Calculated properties

Cu incorporated on the Si sublattice in 4H-SiC (4H polytype, charge -2, spin 1/2, on the hexagonal site of Si, about Cs symmetry, nucleus: Si with 4 C at 1.82 to 1.90 Å, 3.08 Å from the atom with the most spin, mean of 4 alike) was studied in DD-PBE0 on HSE06 geometries, where its net spin on the atom (in its Voronoi cell) equals 0.003 electrons. A Ga atom (bonded to 5 O; 3.68 Å from the defect) at an O vacancy holding one H (charge -1; as H on metal; the missing O was bonded to 1 Ga and 3 Zn; nearest metals Ga at 1.6 Å, Zn at 1.6 Å, Ga at 2.0 Å, Ga at 3.2 Å and Ga at 3.3 Å) in amorphous indium gallium zinc oxide with an atomic ratio of In:Ga:Zn = 1:3:2 was studied in r2SCAN meta-GGA (remark: not checked against measurements; a learned potential made the glass; it may ionize in a larger cell; metals trap two of the electrons, and in HSE06 such forms are almost never as stable as charge +1; without the cell's charged background, about 0.2 eV higher per unit of positive charge; with the core hole its sign may differ), where its initial-state Ga 1s binding-energy shift (relative to its element's mean in the defect-free film) equals -0.24 eV and its initial-state Ga 1s binding-energy shift (relative to the same atom without the defect) equals -0.16 eV. the ionization of aqueous C5H8O2 to C5H7O2⁻ and H⁺ (ligand, in any protonation state: acetylacetonate) was studied in r2SCAN-D4/SMD//B3LYP-D4 with 12 explicit outer waters (remark: the method's mean absolute error on like measurements is 2.0 log units), where its pKa at 25 °C equals 5.0. Within PBE0-D3(BJ)/SMD//B3LYP-D4, hydrolytic Si–N scission mediated by aqueous H3PO4 in a Si(NH2)3-NH2 cluster representing silicon nitride (3 additional explicit H₂O, etchant at 1 mol L⁻¹, associative reaction path) (remark: this method missed its lab check; ωB97M-V's Si-N barriers are far below those from measured etch rates) is found to have a Gibbs energy barrier at 25 °C (largest rise from the reactants or any minimum reached first) of 39.1 kJ/mol and a log10 of the Eyring rate per bond in s⁻¹ (25 °C, 1 mol/L of etchant) of 5.9. Pt incorporated on the Cd sublattice in zinc-blende CdTe was studied in HSE06 hybrid DFT, where its highest stable charge equals 1 e and its lowest stable charge equals -1 e. the aqueous cleavage of the Ge-S bond of Ge(OH)3-SGeH3 (a cluster model of sulfur-passivated germanium) by HF with H3O⁺ (1 M pre-complexed etchant, +3 explicit H2O, associative route) was studied in r2SCAN-D4/SMD//B3LYP-D4 (remark: this method missed its lab check; in ωB97M-V/SMD it lies below a neighboring minimum, so is no barrier from that side), where its Gibbs energy of the first transition state relative to the separated reactants (Ge-F forms and H transfer, 25 °C) equals 36.0 kJ/mol and its Gibbs energy of the third transition state relative to the separated reactants (Ge-S breaks, 25 °C) equals 51.7 kJ/mol. A Hf atom (in Cl3Hf; bonded to 3 Cl, and to O of the surface) of reacted HfCl4 (split into Cl3Hf (on O) and Cl (on Si)) on surface of dried amorphous SiO2, with exposed Si atoms under strain and 1.4 free OH per square nanometre (adsorbed at an areal density of 0.69/nm²) was studied in r2SCAN on r2SCAN+rVV10 geometries (remark: one small patch, and a learned potential made the glass; the surface is metastable, as it has a lower form; other products may be lower), where its Bader charge of Hf (ground state) equals 2.39 e, its Bader charge of Hf (with the core hole, counting its charge) equals 2.44 e and its adsorbate's gain of Bader electrons with the core hole (which overstates the charge transfer) equals 0.25. Within r2SCAN with HSE06 band edges, Si incorporated on the N sublattice in orthorhombic Ta3N5 (occupying 8f with 4 Ta neighbours at an average 2.12 Å) (remark: a lower state may be missing; an unsure finite-size correction; this method missed its lab check) is found to have a transition level above valence band (+7/+5) of 1.63 eV and a transition level below conduction band (+7/+5) of 0.64 eV.